DFT results

- Sc2NiGa (space group P4/mmm): PET-OMat-S (machine-learned potential) (remark: without LO-TO splitting) highest phonon wavenumber at q = 0 (without LO–TO splitting) 248 cm⁻¹
- TiVN (titanium vanadium nitride) (space group P4/nmm), (1 0 0)-oriented surface, thickness t = 4.5 Å: DFT-PBEsol mean density of states in a window of roughly ±0.2 eV centred on EF 0.632 states/eV per atom
- Ga₆AlP₆As (space group R3m), point defect In_Ga (site 3 of 6), substituted fraction x = 1/18: SevenNet-0 (machine-learned potential) substitutional energy 0.47 eV
- Ba2In3Ga4Sn (space group P-4m2), neutral In-on-Ga antisite (site 3 of 3), 30-atom cell: DFT (r2SCAN) mean density of states in a window of roughly ±0.4 eV centred on EF 0.311 states/eV per atom